Simulation summary

Calculations on nickel digermanide (space group #225) with r2SCAN yield a modulus of rigidity of 38 GPa and a Young modulus of 103 GPa. Calculations on the (111) surface of B2 MgAu (space group Pm-3m) with r2SCAN yield a surface formation energy of 1.06 J m-2. Calculations on Pd₁₁Au₂Hg₂InSb₂ (space group #65) with r2SCAN yield an average volume per atom of 16.7 Å³/atom. With r2SCAN, we obtain for the Hᵢ defect in lithium titanium nitride Li₁₁Ti₂₄N₃₆ (space group #65) a single-atom hydrogen binding energy in the host of 1.44 eV, a volume change on inserting one H atom of 2.2 Å^3 and a change in total magnetic moment of the cell on adding one H atom of 0.00 μB.